Calculated properties

We ran PBEsol on Cs₂TeO₂F₄ in I4/mmm (remark: doubtful) and found that its hole mass (harmonic mean over directions) is 3.472 m_e.
We ran r²SCAN on ordered Cd₀.₈Zn₀.₂S in R3m (+0.8% biaxial strain in the (0001) plane) and found that its hole mass (harmonic mean over directions) is 0.390 m_e, its energy relative to the unstrained cell is 0.812 meV/atom and its mean in-plane stress, positive in tension is 0.813 GPa.
When ScSiTe3 in R-3 is calculated with rev-vdW-DF2, the hole mass (harmonic mean over directions) is 0.293 m_e.
When Cs₄RbAuO₂Se in P4/mmm is calculated with r²SCAN (remark: doubtful), the hole mass (harmonic mean over directions) is 1.803 m_e.
When CsNaCd2P2 in P4mm is calculated with mTASK, the hole mass (harmonic mean over directions) is 0.600 m_e.
We ran PBEsol on Mg₆SnSSe₆ in R3m and found that its hole mass (harmonic mean over directions) is 0.797 m_e.
When scandium gallium aluminum nitride (ScGaAl₂N₄) in P1 is calculated with r²SCAN, the hole mass (harmonic mean over directions) is 1.391 m_e and the energy relative to the Pm order with 46% unlike pairs is -1.771 meV/atom.
When YBiO4 in I41/amd (on the lattice of YVO4) is calculated with MGGAC, the hole mass (harmonic mean over directions) is 0.524 m_e.
When C₁₂H₈AgN₅O₃ in C2 (at 2 GPa) is calculated with r2SCAN+D3(BJ)-ATM, the hole mass (harmonic mean over directions) is 3.963 m_e.
When AgS₂TaO₇ in Cmcm (-1.6% biaxial strain in the (100) plane) is calculated with rev-vdW-DF2, the hole mass (harmonic mean over directions) is 3.194 m_e, the energy relative to the unstrained cell is 3.076 meV/atom and the mean in-plane stress, positive in tension is -1.986 GPa.
When cadmium mercury zinc selenide (CdHgZn₃Se₅) in Imm2 (+3% biaxial strain in the (001) plane, other dimensions held) is calculated with r²SCAN, the hole mass (harmonic mean over directions) is 0.201 m_e, the energy relative to the unstrained cell is 15.82 meV/atom and the mean in-plane stress, positive in tension is 3.310 GPa.
When CF₄ phase II is calculated with rVV10 (remark: doubtful), the hole mass (harmonic mean over directions) is 7.863 m_e.